First-principles data

Compound; Space group; Case; Functional; Result
Ga2Al2AsBi3; #156; on the lattice of Ga2Al2AsSb3; optPBE-vdW; electronic density of states near the Fermi level (within about 0.2 eV) 0.079 states/eV per atom
ordered Ir3Si0.5Ge0.5; #121; +2.25% uniaxial strain along [001], other dimensions held; r2SCAN-L; "electronic density of states near the Fermi level (within about 0.2 eV) 0.617 states/eV per atom; energy relative to the unstrained structure 9.674 meV/atom; uniaxial stress (tension positive) 9.725 GPa"
Ti2CuAl5; #123; -; rSCAN; electronic density of states near the Fermi level (within about 0.2 eV) 0.870 states/eV per atom
ScPdGa; P-6m2; -; LDA; "electronic density of states near the Fermi level (within about 0.2 eV) 0.578 states/eV per atom; Fermi velocity averaged over the Fermi surface 4.474 10⁵ m/s"
Rh3Ir; #221; -3% uniaxial strain along [001]; r2SCAN; "electronic density of states near the Fermi level (within about 0.2 eV) 1.208 states/eV per atom; Fermi velocity averaged over the Fermi surface 5.301 10⁵ m/s; energy relative to the unstrained structure 14.51 meV/atom; uniaxial stress (tension positive) -11.01 GPa"
TaPt; #51; -; HSE06; "electronic density of states near the Fermi level (within about 0.2 eV) 0.620 states/eV per atom; Fermi velocity averaged over the Fermi surface 4.496 10⁵ m/s; Hill shear modulus 90.05 GPa; Young's modulus (Voigt–Reuss–Hill average) 242.9 GPa; ν (Hill average) 0.349; polycrystalline P-wave velocity 4.473 km s⁻¹"
Ru5Ge; #164; on the lattice of Fe5Ge; PBEsol; electronic density of states near the Fermi level (within about 0.2 eV) 0.867 states/eV per atom
LaCuSi; #187; on the lattice of LaZnSi; LDA; "electronic density of states near the Fermi level (within about 0.2 eV) 0.817 states/eV per atom; Fermi velocity averaged over the Fermi surface 2.597 10⁵ m/s; maximum local spin moment 0.000 μ_B"
CaLaPdZn; #216; on the lattice of CaLaPdAu; HSE06; "electronic density of states near the Fermi level (within about 0.2 eV) 0.702 states/eV per atom; Fermi velocity averaged over the Fermi surface 5.014 10⁵ m/s"
MgCuP; #189; -; LDA; electronic density of states near the Fermi level (within about 0.2 eV) 0.039 states/eV per atom
ScCo4Zn; #216; +4.5% uniaxial strain along [111], other dimensions held; HSE06; "electronic density of states near the Fermi level (within about 0.2 eV) 0.353 states/eV per atom; spin polarization around the Fermi energy 19.56 %; maximum local spin moment 2.019 μ_B; energy relative to the unstrained structure 13.10 meV/atom; uniaxial stress (tension positive) 6.651 GPa"
trigonal BaSi2; P-3m1; at 0.5 GPa; LDA; "electronic density of states near the Fermi level (within about 0.2 eV) 0.376 states/eV per atom; Fermi velocity averaged over the Fermi surface 5.821 10⁵ m/s"
Ba2InAuAs2; #187; on the lattice of Ba2AgAuAs2; r2SCAN; electronic density of states near the Fermi level (within about 0.2 eV) 0.582 states/eV per atom
NbRu4Mo; #187; -; HSE06; electronic density of states near the Fermi level (within about 0.2 eV) 0.267 states/eV per atom
LiBeAs; P-6m2; -; LDA (VWN)+SOC; "electronic density of states near the Fermi level (within about 0.2 eV) 0.197 states/eV per atom; Fermi velocity averaged over the Fermi surface 11.41 10⁵ m/s"
HfTa2Mo; #123; on the lattice of TiTa2Mo; r2SCAN; "electronic density of states near the Fermi level (within about 0.2 eV) 1.154 states/eV per atom; Fermi velocity averaged over the Fermi surface 4.593 10⁵ m/s; orientationally averaged unscreened plasma frequency 6.993 eV; in-plane Drude plasma frequency 7.441 eV; intraband plasma frequency ωp (E ∥ c) 5.999 eV; orientation-averaged ρλ product 5.673 10⁻¹⁶ Ω m²"